r²SCAN ΔSCF on r²SCAN+rVV10 geometries gives a surface Ru atom (bonded to 6 Al and 4 Ru, and to Cl and Mo of the adsorbate; 0.1 Å above the adsorbate-free surface's top heavy atom) beside reacted MoCl5 (split into Cl4Mo (on Al and Ru) and Cl (on Al and Ru)) on bare RuAl(110) surface (adsorbed at a surface density of 1.00 × 10¹⁴ per cm²) (remark: its lab check passed, but had no case like this; other products may be lower) a core-level Ru 3d5/2 binding-energy shift (relative to the substrate's own line) of 0.10 eV, an initial-state part of the Ru 3d5/2 shift (relative to the substrate's own line) of 0.13 eV and a final-state (screening) part of the Ru 3d5/2 shift (relative to the substrate's own line) of -0.03 eV.